r²SCAN run on CoPdAs6 [C2/m], Ge substituting for As (site 3 of 4), 1 in 24 finished: lattice constant a = 11.83 Å, lattice constant b = 8.419 Å, lattice constant c = 8.443 Å, mean distance from the doped site to its 4 nearest neighbours = 2.480 Å, change in volume per atom = -0.298 %
r²SCAN run on AgCu2SbTe4 [I-42m], substitutional As impurity at the Te site (As_Te), substituted fraction x = 1/20 finished: lattice constant a = 6.189 Å, lattice constant c = 12.17 Å, mean distance from the doped site to its 4 nearest neighbours = 2.465 Å, change in volume per atom = -1.400 %
r²SCAN run on LaCo3CuC [P6/mmm], substitutional N impurity at the C site (N_C), substituted fraction x = 1/6 finished: lattice constant a = 5.093 Å, lattice constant c = 6.683 Å, mean distance from the doped site to its 6 nearest neighbours = 1.946 Å, change in volume per atom = -0.152 %
r²SCAN run on Zr6ZnN [P-1], Bi substituting for Zr (13-fold site), 1 in 18 finished: lattice constant a = 5.102 Å, lattice constant b = 5.906 Å, lattice constant c = 5.893 Å, mean distance from the doped site to its nearest neighbour = 2.878 Å, change in volume per atom = 1.527 %
r²SCAN run on CrGaB2O6 [R-3], substitutional H impurity at the O site (H_O), substituted fraction x = 1/24 finished: lattice constant a = 4.597 Å, lattice constant c = 14.35 Å, mean distance from the doped site to its nearest neighbour = 1.243 Å, change in volume per atom = 1.250 %
r²SCAN run on Sr3CuSn3 [P-1], Ba substituting for Sr (14-fold site), 1 in 12 finished: lattice constant a = 4.880 Å, lattice constant b = 6.391 Å, lattice constant c = 15.14 Å, mean distance from the doped site to its 14 nearest neighbours = 3.801 Å, change in volume per atom = 1.111 %
r²SCAN run on yttrium orthoaluminate (YAlO3) [R-3c], substitutional Sc impurity at the Y site (Sc_Y), substituted fraction x = 1/8 finished: lattice constant a = 5.240 Å, lattice constant c = 12.68 Å, mean distance from the doped site to its 3 nearest neighbours = 2.141 Å, change in volume per atom = -0.320 %
r²SCAN run on In2GaAlN4 [Amm2], substitutional O impurity at the N site (O_N) (next to 2 Ga and 2 In), x_O = 12.5% finished: lattice constant a = 3.338 Å, lattice constant b = 6.632 Å, lattice constant c = 9.580 Å, mean distance from the doped site to its 4 nearest neighbours = 2.100 Å, change in volume per atom = 1.400 %
r²SCAN run on Mo3Al2C [P4132], Na substituting for Mo, 1 in 12 finished: lattice constant a = 6.885 Å, mean distance from the doped site to its 2 nearest neighbours = 2.277 Å, change in volume per atom = 1.407 %
r²SCAN run on Rh5PtAl6 [C2/m], substitutional Ge impurity at the Al site (Ge_Al) (next to 6 Al, 2 Pt and 6 Rh), substituted fraction x = 1/18 finished: lattice constant a = 4.126 Å, lattice constant b = 12.36 Å, lattice constant c = 6.341 Å, mean distance from the doped site to its 14 nearest neighbours = 2.780 Å, change in volume per atom = 0.371 %
r²SCAN run on CaCu2AlS4 [I-42m] finished: lattice constant a = 6.311 Å, lattice constant c = 7.544 Å
r²SCAN run on HfZr2C3 [I4/mmm], substitutional B impurity at the C site (B_C) (next to 4 Hf and 2 Zr), substituted fraction x = 1/15 finished: lattice constant a = 3.323 Å, lattice constant c = 14.09 Å, mean distance from the doped site to its 6 nearest neighbours = 2.387 Å, change in volume per atom = 0.672 %
GGA-PBEsol run on ordered Fe2Ga0.5Al2.5 [P4/mmm], substitutional In impurity at the Ga site (In_Ga), substituted fraction x = 1/4 finished: lattice constant a = 2.877 Å, lattice constant c = 15.28 Å, mean distance from the doped site to its 14 nearest neighbours = 2.986 Å, change in volume per atom = 3.271 %
r²SCAN run on RuIn2 [P4/mmm], Mg substituting for In, 1 in 16 finished: lattice constant a = 4.552 Å, lattice constant c = 3.038 Å, mean distance from the doped site to its 10 nearest neighbours = 2.976 Å, change in volume per atom = -0.329 %
r²SCAN run on TiNi3Si8 [C2/m], As substituting for Si (site 2 of 4), 1 in 24 finished: lattice constant a = 6.470 Å, lattice constant b = 3.737 Å, lattice constant c = 14.07 Å, mean distance from the doped site to its 10 nearest neighbours = 2.628 Å, change in volume per atom = 1.460 %
r2SCAN+rVV10 run on GeBi2Te4 [R-3m], substitutional Na impurity at the Ge site (Na_Ge), substituted fraction x = 1/4 finished: lattice constant a = 4.348 Å, lattice constant c = 41.45 Å, mean distance from the doped site to its 6 nearest neighbours = 3.081 Å, change in volume per atom = -0.648 %